Computed values

- Pt2ThO4 (I41/a): r²SCAN r2SCAN-calculated ε_inf 8.12
- monoclinic MgHgSi₂O₆ (C2/c): r²SCAN r2SCAN-calculated ε_inf 3.24
- rhombohedral Sc₂Hf₃Ir₃Cu₂Sn₂Sb₃ (R3m): r²SCAN r2SCAN-calculated ε_inf 17.02
- orthorhombic SiS2 (Ibam): r²SCAN r2SCAN-calculated ε_inf 3.93
- Mg4ZnO5 (I4/m): r²SCAN r2SCAN-calculated ε_inf 3.30
- Mg9CdZn10O20 (Pm): r²SCAN r2SCAN-calculated ε_inf 3.51
- orthorhombic CsPbBr₃: r²SCAN r2SCAN-calculated ε_inf 4.09
- LiTaWO6 (R3): r²SCAN r2SCAN-calculated ε_inf 5.11
- MgZn5Ga3Sb3N12 (Pc): r²SCAN r2SCAN-calculated ε_inf 6.12
- triclinic SbI₃Br₂Cl₆ (P1̄): r²SCAN r2SCAN-calculated ε_inf 4.57
- Al2Si2O7 (C2/c): r²SCAN r2SCAN-calculated ε_inf 2.71
- monoclinic Zn₃Al₂Sn₃N₈ (Pc): r²SCAN r2SCAN-calculated ε_inf 6.08